DFT results

formula; symmetry; system; functional; remark; result
PbNb3S6; P63/mcm; structure optimized with r2SCAN; DFT-HSE06; -; "Sharvin conductance per unit area through the (0001) plane 0.0447 ×10¹⁵ S/m²; Sharvin conductance per unit area through the (10-10) plane 0.241 ×10¹⁵ S/m²; Sharvin conductance per unit area through the (11-20) plane 0.242 ×10¹⁵ S/m²; Sharvin conductance per unit area through the (10-11) plane 0.229 ×10¹⁵ S/m²"
unsupported 8-cation-layer HfO2 (100) slab cleaved from the tetragonal P42/nmc phase; -; indexed in a 3.6 × 3.6 × 5.2 Å basis, double-sided H2O adsorption, 5 per side per 37 Å² cell; LDA on r2SCAN+rVV10 geometries; not checked against measurements; relative energy of the parent bulk polymorph, referenced to bulk monoclinic P21/c 114.6 meV per cation
gas-phase dissociative ionization e⁻ + GaMe(CF3) → Ga(CF3) + CH3⁺ + 2 e⁻; -; -; r2SCAN-D4//ωB97X-D3(BJ); not checked against measurements; 0 K thermochemical threshold energy 11.52 eV
elementary step NHN* + * → NH* + N* on Mo(321); -; -; r2SCAN+rVV10//rev-vdW-DF2; the same calculation in rev-vdW-DF2 missed its lab check; intrinsic activation energy of the surface step, from the adsorbed reactant 0.04 eV
pair of neutral Mg and Pb atoms in vacuum; -; lowest-energy electronic solution found, vs. two non-interacting atoms; scalar-relativistic MP2; not checked against measurements; "interaction potential at an internuclear distance of 0.35 Å 4047.9 eV; interaction potential at an internuclear distance of 0.4 Å 2836.8 eV; interaction potential at an internuclear distance of 0.45 Å 2032.2 eV; interaction potential at an internuclear distance of 0.5 Å 1480.8 eV; interaction potential at an internuclear distance of 0.6 Å 830.7 eV"
electron-induced loss of a singly charged fluorine cation from gas-phase CF3I leaving neutral CF2I and 2 free electrons; -; -; PBE0-D3(BJ)//ωB97X-D3(BJ); -; 0 K thermochemical threshold energy 22.41 eV
the reaction MoF5* + SiI3* → MoF4* + SiFI3* on Si-terminated tetragonal MoSi2(112); -; -; harmonic transition-state theory on RPBE//rev-vdW-DF2; "an adsorbate has partly split; only an estimate, as no saddle converged"; log10(k_rev/s⁻¹) at 300 °C, per site at unit coverages -15.7
the aqueous conversion of [NbO(O2)2(H2O)2]⁻ (pentagonal bipyramidal, singlet, ligand bound by 4 O) to [Nb(O2)2(OH)2(H2O)]⁻ (pentagonal bipyramidal, singlet, ligand bound by 4 O); -; "balanced by liquid water; ligand, in any protonation state: peroxide"; ωB97M-V/SMD//B3LYP-D4 with 12 explicit outer waters and a learned potential's vibrations; "not checked against measurements; unsure by about 10 kJ/mol"; ΔG° at 25 °C 4.0 kJ mol⁻¹
ML α-In2Se3; -; at -1% biaxial strain, in a form with sixfold metals and the middle anion moved towards a lower metal, on the polar form's lattice; DFT (LDA); not checked against measurements; energy relative to the polar form -43.02 meV per 5-atom cell
In2O3 in the amorphous phase; -; "In atom (bonded to 5 O; 3.97 Å from the defect) at interstitial H (charge -1; as H on metal; nearest metals In at 1.9 Å, In at 2.0 Å, In at 2.8 Å, In at 2.8 Å and In at 3.3 Å)"; HSE06 on r2SCAN geometries; "such values missed their lab check, which had only other elements; a learned potential made the glass; usually not the lowest form at this charge"; C_Q (e²qQ/h) of ¹¹⁵In 189 MHz
O-vacancy defect in an a-Ga-Zn-O film composition of Ga:Zn = 1:5 (atomic); -; sample #1, 150 atoms; DD-PBE0 + transition-state theory with r2SCAN prefactors; "a learned potential made the glass; not checked against measurements"; "log10 of the effective defect diffusivity in cm²/s at 100 °C, Fermi level at the conduction band minimum, including trapping at charge 0 -31.4; log10 of the effective defect diffusivity in cm²/s at 200 °C, Fermi level at the conduction band minimum, including trapping at charge 0 -25.0; log10 of the effective defect diffusivity in cm²/s at 300 °C, Fermi level at the conduction band minimum, including trapping at charge 0 -20.9; log10 of the effective defect diffusivity in cm²/s at 400 °C, Fermi level at the conduction band minimum, including trapping at charge 0 -18.0"
α-cristobalite SiO2(101) with 4.9 single silanols per nm², then modified (added HCl: 3.7 per nm²); -; recoil ejection of HCl from the surface, kick along the outward normal to the group HCl as a whole, which has no covalent bonds to the surface and whose Cl is outermost, 1.63 nm² cell at 0 K; r2SCAN+rVV10 on r2SCAN geometries; not checked against measurements; unrelaxed binding energy of HCl (cost of removal as a neutral unit, all atoms fixed) 0.86 eV